Simulation summary

## germanium, S_{Ge}–O_{i}, at the measured lattice, charge +1, spin 1/2, about C1 symmetry, nucleus: Ge with 4 Ge at 2.44 to 2.45 Å, 6.08 Å from the atom with the most spin
r2SCAN on HSE06 geometries results
remark: the isotropic part lacks core polarization
isotropic ⁷³Ge hyperfine constant: -18.5 MHz
anisotropic ⁷³Ge hyperfine coupling constant b (A∥ = a + 2b): -1.08 MHz